First-principles data

Calculations on the protonolysis reaction Si(CH3)(OCH3)3(g) + CH3OH(g) → Si(OCH3)4(g) + CH4(g) with ωB97X-D3(BJ) yield a change in entropy from reactants to products at 298 K and 1 bar of -39.2 J/(mol K) and a ΔZPE of reaction of -0.8 kJ mol⁻¹.
Calculations on the gas-phase ligand exchange Ti(CH3)Cl3 + SiCl4 → TiCl4 + SiCl3CH3 with ωB97X-D3(BJ) yield a change in entropy from reactants to products at 298 K and 1 bar of -4.5 J/(mol K) and a ΔZPE of reaction of 5.0 kJ mol⁻¹.
With ωB97X-D3(BJ), we obtain for the protonolysis reaction Sc(OH)2Cl(g) + H2O(g) → Sc(OH)3(g) + HCl(g) (remark: a structure keeps a stray imaginary mode) a change in entropy from reactants to products at 298 K and 1 bar of -5.5 J/(mol K) and a ΔZPE of reaction of -9.5 kJ mol⁻¹.
Calculations on the gas-phase abstraction CrO2Cl2 + CH3 → CrO2Cl + CH3Cl with ωB97X-D3(BJ) yield a change in entropy from reactants to products at 298 K and 1 bar of 28.8 J/(mol K) and a ΔZPE of reaction of 13.9 kJ mol⁻¹.